PET-OMat-S (machine-learned potential) run on ordered Cd₀.₅Zn₀.₅S in P-4m2, No. 115 finished: ΔHf = -0.7 eV atom⁻¹
MACE-MPA-0 (machine-learned potential) run on orthorhombic BeSiN₂ finished: ΔHf = -1.3 eV atom⁻¹
r2SCAN+rVV10 run on Hf₂Pd₃In in P-3m1, No. 164 finished: ΔHf = -0.7 eV atom⁻¹
vdW-DF2 run on Y4SnSiS2 in I-4m2 finished: ΔHf = -1.4 eV atom⁻¹
SCAN run on B2CV6 in R-3 (remark: doubtful: it includes the strain energy of another functional's geometry) finished: ΔHf = -0.3 eV atom⁻¹
r2SCAN+D3(BJ) run on NaCl-type NaH (remark: doubtful: it includes the strain energy of another functional's geometry) finished: ΔHf = -0.3 eV atom⁻¹ [expt.: formation enthalpy -13.7 kcal/mol (rock-salt, 298 K)]
DFT (PBEsol) run on Zr3TaC2 in P-3m1 finished: ΔHf = -0.6 eV atom⁻¹
HSE06 hybrid DFT run on La₂RhSn₄ in Amm2, No. 38 (remark: doubtful: it includes the strain energy of another functional's geometry) finished: ΔHf = -0.9 eV atom⁻¹
PET-MAD-S 1.6 (machine-learned potential) run on K₂PdH₆ in Fm-3m, No. 225 finished: ΔHf = -0.3 eV atom⁻¹
SevenNet-0 (machine-learned potential) run on SrTiNiAs₂ in I-4m2, No. 119 finished: ΔHf = -0.9 eV atom⁻¹
DFT (PBEsol) run on YTaN₂O in Pmc2₁, No. 26 finished: ΔHf = -2.0 eV atom⁻¹
TM run on Pd₂AsSe in P2₁/c, No. 14 (remark: doubtful: it includes the strain energy of another functional's geometry) finished: ΔHf = -0.3 eV atom⁻¹
PET-OMat-S (machine-learned potential) run on PbSi₂Ge₃ in C222₁, No. 20 finished: ΔHf = 0.2 eV atom⁻¹
MS2 run on ZrVO₄F in C2/m, No. 12 (remark: doubtful: it includes the strain energy of another functional's geometry) finished: ΔHf = -2.9 eV atom⁻¹
r2SCAN+SOC run on Sc₂Zr₂N₃ in C2/m, No. 12 (remark: doubtful: it includes the strain energy of another functional's geometry) finished: ΔHf = -1.8 eV atom⁻¹
r2SCAN meta-GGA run on Ga₈Al₂AsPSb₈ in Cm, No. 8 finished: ΔHf = -0.2 eV atom⁻¹
DFT (PBEsol) run on SrCu₂Sn in P6₃/mmc, No. 194 finished: ΔHf = -0.3 eV atom⁻¹
DFT-LDA run on LiScPdSn in F-43m (remark: doubtful: it includes the strain energy of another functional's geometry) finished: ΔHf = -0.9 eV atom⁻¹
MS0 run on NbNi₄Al₅ in P4/mmm, No. 123 (remark: doubtful: it includes the strain energy of another functional's geometry) finished: ΔHf = -0.6 eV atom⁻¹
DFT (PBEsol) run on AgCuTeO in P4/nmm, No. 129 finished: ΔHf = -0.2 eV atom⁻¹
HSE06 hybrid DFT run on MgLaNO in Pca2₁, No. 29 finished: ΔHf = -2.0 eV atom⁻¹
BEEF-vdW run on Sr₄Cu₃AgZn₂ in Cm, No. 8 finished: ΔHf = -0.2 eV atom⁻¹
HSE06 hybrid DFT run on TaMn₂S₆ in C2/m, No. 12, two-dimensional (2D) nanosheet, 1 layer (remark: doubtful: it includes the strain energy of another functional's geometry) finished: ΔHf = -0.7 eV atom⁻¹
TM run on InGaSTe in R3m, No. 160, two-dimensional (2D) nanosheet, 1 layer (remark: doubtful: it includes the strain energy of another functional's geometry) finished: ΔHf = -0.4 eV atom⁻¹
RPA@r2SCAN run on PtAg₄ in I4/m, No. 87 finished: ΔHf = 0.0 eV atom⁻¹
GAM run on ScCo₂BSi in I4mm, No. 107 (remark: doubtful: it includes the strain energy of another functional's geometry) finished: ΔHf = -0.5 eV atom⁻¹
r2SCAN+D4 run on ordered Cd₀.₂₅Hg₀.₇₅Te in I-42m, No. 121 (remark: doubtful: it includes the strain energy of another functional's geometry) finished: ΔHf = -0.3 eV atom⁻¹
SG4 run on CaAu₂AgZn₂ in P-3m1, No. 164 (remark: doubtful: it includes the strain energy of another functional's geometry) finished: ΔHf = -0.4 eV atom⁻¹
DFT (PBEsol) run on BeAg2SiSe4 in I-4 finished: ΔHf = -0.4 eV atom⁻¹
DFT-LDA run on gamma-H4NBr in P4/nmm (remark: doubtful: it includes the strain energy of another functional's geometry) finished: ΔHf = -0.8 eV atom⁻¹ [expt.: H4NBr (solid, Pm-3m): formation enthalpy -271 kJ/mol (298 K)]
BEEF-vdW run on HgZn₂SeTe₂ in Cm, No. 8 finished: ΔHf = -0.4 eV atom⁻¹
HSE06 hybrid DFT run on Y₂Hf₂Ir₃ in R-3m, No. 166 (remark: doubtful: it includes the strain energy of another functional's geometry) finished: ΔHf = -1.0 eV atom⁻¹